TaNbZn (space group Cmme) was studied in r²SCAN, where its abs. cross section per particle volume (small sphere in water, 400–700 nm) equals 14 μm²/μm³ and its abs. cross section per particle volume (small sphere in water, 700–1350 nm) equals 4.1 μm²/μm³.
Within r²SCAN, Y$_{2}$Ru$_{2}$Ge$_{2}$C (space group No. 12) is found to have an abs. cross section per particle volume (small sphere in water, 400–700 nm) of 14 μm²/μm³ and an abs. cross section per particle volume (small sphere in water, 700–1350 nm) of 6.3 μm²/μm³.
Within r2SCAN+rVV10, Sr2Pd4SnBi3 (space group P-4m2) is found to have an abs. cross section per particle volume (small sphere in water, 400–700 nm) of 29 μm²/μm³ and an abs. cross section per particle volume (small sphere in water, 700–1350 nm) of 6.1 μm²/μm³.
Within r²SCAN, YbH$_{2}$P$_{2}$O$_{7}$ (space group No. 15) is found to have an abs. cross section per particle volume (small sphere in water, 400–700 nm) of 4.5 μm²/μm³ and an abs. cross section per particle volume (small sphere in water, 700–1350 nm) of 0.20 μm²/μm³.
Pt4Ge2Bi3 (space group C2/m) was studied in r²SCAN, where its abs. cross section per particle volume (small sphere in water, 400–700 nm) equals 12 μm²/μm³ and its abs. cross section per particle volume (small sphere in water, 700–1350 nm) equals 4.0 μm²/μm³.
VW2B2 (space group P4/mbm) was studied in r²SCAN, where its abs. cross section per particle volume (small sphere in water, 400–700 nm) equals 13 μm²/μm³ and its abs. cross section per particle volume (small sphere in water, 700–1350 nm) equals 4.3 μm²/μm³.
Within r²SCAN, MoCo$_{3}$Al$_{2}$ (space group No. 123) is found to have an abs. cross section per particle volume (small sphere in water, 400–700 nm) of 12 μm²/μm³ and an abs. cross section per particle volume (small sphere in water, 700–1350 nm) of 4.8 μm²/μm³.
LaCuZnSi$_{2}$ (space group No. 119) was studied in r²SCAN, where its abs. cross section per particle volume (small sphere in water, 400–700 nm) equals 12 μm²/μm³ and its abs. cross section per particle volume (small sphere in water, 700–1350 nm) equals 5.3 μm²/μm³.
HfZr$_{4}$Zn$_{3}$ (space group No. 123) was studied in r²SCAN, where its abs. cross section per particle volume (small sphere in water, 400–700 nm) equals 13 μm²/μm³ and its abs. cross section per particle volume (small sphere in water, 700–1350 nm) equals 5.2 μm²/μm³.
Within r2SCAN+rVV10, NaHf$_{2}$Te$_{4}$ (space group No. 10) is found to have an abs. cross section per particle volume (small sphere in water, 400–700 nm) of 17 μm²/μm³ and an abs. cross section per particle volume (small sphere in water, 700–1350 nm) of 4.9 μm²/μm³.
YAuSi (space group No. 194) was studied in r²SCAN, where its abs. cross section per particle volume (small sphere in water, 400–700 nm) equals 22 μm²/μm³ and its abs. cross section per particle volume (small sphere in water, 700–1350 nm) equals 6.2 μm²/μm³.
Zr$_{5}$Si$_{2}$Sb (space group No. 140) was studied in r²SCAN, where its abs. cross section per particle volume (small sphere in water, 400–700 nm) equals 15 μm²/μm³ and its abs. cross section per particle volume (small sphere in water, 700–1350 nm) equals 6.6 μm²/μm³.
Within r²SCAN, Y$_{2}$MgAl$_{2}$ (space group No. 127) is found to have an abs. cross section per particle volume (small sphere in water, 400–700 nm) of 23 μm²/μm³ and an abs. cross section per particle volume (small sphere in water, 700–1350 nm) of 7.8 μm²/μm³.
Within r²SCAN, ZrTi$_{2}$Co$_{3}$ (space group No. 123) is found to have an abs. cross section per particle volume (small sphere in water, 400–700 nm) of 8.9 μm²/μm³ and an abs. cross section per particle volume (small sphere in water, 700–1350 nm) of 6.3 μm²/μm³.
Within r²SCAN, CaMnCuAs2 (space group I-4m2) is found to have an abs. cross section per particle volume (small sphere in water, 400–700 nm) of 12 μm²/μm³ and an abs. cross section per particle volume (small sphere in water, 700–1350 nm) of 10 μm²/μm³.
V$_{4}$Al$_{5}$ (space group No. 139) was studied in r²SCAN, where its abs. cross section per particle volume (small sphere in water, 400–700 nm) equals 9.7 μm²/μm³ and its abs. cross section per particle volume (small sphere in water, 700–1350 nm) equals 3.6 μm²/μm³.